Computed values

HfFeIr2 (P4/mmm) was studied in HSE (remark: doubtful: the cell isn't fully relaxed), where its theoretical band gap equals 0.0 eV.